crystal; case; functional; remark; result
reaction Mo(cyclo[CCHCHCHCH])(Cp)* → Mo(Cp)* + cyclo[CCHCHCHCH]* on Mo/N-terminated β-Mo2N(001); -; optB88-vdW//rev-vdW-DF2; "the same calculation in rev-vdW-DF2 missed its lab check; an adsorbate's ring lies on the surface, and has nearly left its metal; the saddle has no imaginary mode on a rigid slab; the barrier may be too low, as DFT didn't follow the whole path; the barrier may be far too high, as the path may not begin at the reactant's lowest pose"; forward activation barrier from the adsorbed reactant 1.24 eV
CH2CC* dissociating to CHCC* + H* on Al/Cu-terminated η2-CuAl(001) (b < c < a); -; rev-vdW-DF2; this method missed its lab check; forward activation barrier from the adsorbed reactant 1.24 eV
the reaction N2O* → N2* + O* on Ir(111) precovered with 9.7 O per nm²; 1.03 nm² cell; optB88-vdW//rev-vdW-DF2; "the same calculation in rev-vdW-DF2 missed its lab check on clean surfaces' barriers; the layer rearranges into a higher form than its reference, and a lower one may exist; the search may have missed a lower arrangement of the layer"; "forward activation barrier from the adsorbed reactant 0.81 eV; Ea of the reverse step, with the products adsorbed apart as the reference 1.85 eV; saddle-point energy with respect to the gaseous reactant 0.51 eV"
SiHCl3(a) → SiHCl2(a) + Cl(a) on Si-terminated NbSi2(10-12) predosed to a coverage of 16.9 Nb atoms/nm²; slab cell with a surface area of 1.53 nm²; rev-vdW-DF2; "this method missed its lab check on clean surfaces' barriers; the surface itself rearranges; the layer rearranges into a lower form than its reference; an adsorbed state may be short-lived; it may split as it lands; counts from the reactant's rearranged layer; the layer is metastable; the path may rise further; only an estimate, as no saddle converged; a reactant or product has no intact minimum"; forward activation barrier from the adsorbed reactant 0.23 eV
RhCl(PF3)2(ads) → Rh(PF3)2(ads) + Cl(ads) on Rh(111) at an Al precoverage of 11.4 nm⁻²; slab cell with a surface area of 1.57 nm²; rev-vdW-DF2; "this method missed its lab check on clean surfaces' barriers; the surface itself rearranges; the layer rearranges into a lower form than its reference; an adsorbed state may be short-lived; it may split as it lands; counts from the reactant's rearranged layer; the top may be too high, as its layer is in a higher form than the reactant's; the search may have missed a lower arrangement of the layer"; forward activation barrier from the adsorbed reactant 0.07 eV
cyclo[CH2CH2CH2CH2CH](a) → cyclo[CH2CH2CH2CHCH](a) + H(a) step on a NiAl(100) slab with Al termination; -; r2SCAN+rVV10//rev-vdW-DF2; the same calculation in rev-vdW-DF2 missed its lab check; forward activation barrier from the adsorbed reactant 0.99 eV
cleavage of bromine from surface-bound SiHBr3, with SiHBr2 and Br both staying adsorbed, on Mo5Si3(110) terminated by silicon; -; rev-vdW-DF2; this method missed its lab check; "forward activation barrier from the adsorbed reactant 0.33 eV; saddle-point energy with respect to the gaseous reactant -0.20 eV"
H abstraction from adsorbed BH2OC(CH3)(CHC(CH3)(O)), giving BHOC(CH3)(CHC(CH3)(O))* + H*, on Ru(0001); -; RPBE//rev-vdW-DF2; "a lower, chelated state may have been missed; the top lies below the separated reactants or products"; forward activation barrier from the adsorbed reactant -0.01 eV
H loss from adsorbed AlH(CH3)2 to give Al(CH3)2* and H* on the Al/Ir termination of IrAl(110) after preadsorption of 2.9 CH2CHCH2/nm²; slab cell with a surface area of 1.02 nm²; r2SCAN+rVV10//rev-vdW-DF2; "the same calculation in rev-vdW-DF2 missed its lab check on clean surfaces' barriers; an earlier saddle may be higher"; "forward activation barrier from the adsorbed reactant 1.28 eV; Ea of the reverse step, with the products adsorbed apart as the reference 1.35 eV; saddle-point energy with respect to the gaseous reactant -2.02 eV"
reaction Hf(N(CH3)2)2CpN* → Hf(N(CH3)2)2(Cp)* + N* on Hf/N-terminated HfN(100); -; RPBE//rev-vdW-DF2; only an estimate, as no saddle converged; forward activation barrier from the adsorbed reactant 2.39 eV
the reaction Al(N(CH3)2)2(Me-amd)* → Al(N(CH3)2)(Me-amd)* + N(CH3)2* on Al/Ru-terminated RuAl(110); Me-amd: N,N'-dimethylacetamidinate; RPBE//rev-vdW-DF2; the reactant is unbound in this method, so this means little; forward activation barrier from the adsorbed reactant 0.51 eV
the reaction SiCl4* → SiCl3* + Cl* on Ni/Si-terminated NiSi(111) precovered with 1.9 Me-amd per nm²; 1.54 nm² cell, Me-amd: N,N'-dimethylacetamidinate; rev-vdW-DF2; "this method missed its lab check on clean surfaces' barriers; the search may have missed a lower arrangement of the layer; the saddle is mainly another motion than the bond's breaking"; "forward activation barrier from the adsorbed reactant 0.61 eV; saddle-point energy with respect to the gaseous reactant 0.08 eV"
CH3O* → CH3* + O* on Co/Si-terminated CoSi2(110); -; RPBE//rev-vdW-DF2; -; forward activation barrier from the adsorbed reactant 1.12 eV
splitting of surface-bound HI into hydrogen and iodine adatoms on the (110) face of molybdenum already carrying 2.7 CH2CHCH2 per square nanometer; slab cell with a surface area of 1.12 nm²; r2SCAN+rVV10//rev-vdW-DF2; the same calculation in rev-vdW-DF2 missed its lab check on clean surfaces' barriers; "forward activation barrier from the adsorbed reactant 0.37 eV; Ea of the reverse step, with the products adsorbed apart as the reference 3.04 eV"
step CHNH* → CH* + NH* on the θ phase of CuAl2, (101) facet, Al/Cu-terminated; -; r2SCAN+rVV10//rev-vdW-DF2; the same calculation in rev-vdW-DF2 missed its lab check; forward activation barrier from the adsorbed reactant 1.32 eV
reaction tmeda* → CH3N(CH2)CH2CH2N(CH3)CH3* + H* on Al-terminated Ni2Al3(10-11); tmeda: tetramethylethylenediamine; RPBE//rev-vdW-DF2; -; "forward activation barrier from the adsorbed reactant 1.40 eV; saddle-point energy with respect to the gaseous reactant 1.21 eV"
dissociation of adsorbed cyclo[CH(SiI)CHCHCHCH] into adsorbed Cp and SiI on the Si-terminated C49-TiSi2(021) surface (lattice parameters a < c < b); -; optB88-vdW//rev-vdW-DF2; the same calculation in rev-vdW-DF2 missed its lab check; forward activation barrier from the adsorbed reactant 0.61 eV
the reaction Si3H8* → SiH3SiH2* + SiH3* on Si-terminated tetragonal MoSi2(112) precovered with 4.0 N(CH3)2 per nm²; 1.24 nm² cell; rev-vdW-DF2; "this method missed its lab check on clean surfaces' barriers; only an estimate, as no saddle converged"; "forward activation barrier from the adsorbed reactant 1.65 eV; saddle-point energy with respect to the gaseous reactant 1.20 eV; change in transition-state energy from the clean surface, with both energies relative to the gas 1.22 eV"
the reaction IrCl3* → IrCl2* + Cl* on Si-terminated IrSi(011) (axes b < a < c) precovered with 3.8 N(CH3)2 per nm²; 1.57 nm² cell; rev-vdW-DF2; "this method missed its lab check on clean surfaces' barriers; the layer rearranges into a higher form than its reference, and a lower one may exist; an adsorbed state may be short-lived; it may split as it lands; the saddle has no imaginary mode on a rigid slab; an earlier saddle may be higher"; forward activation barrier from the adsorbed reactant 0.09 eV